BrCrS [Pmmn, #59] by rVV10 -> enthalpy of formation -0.93 eV per atom
PdPtS2 [P-3m1, #164] by PBEsol -> enthalpy of formation -0.17 eV per atom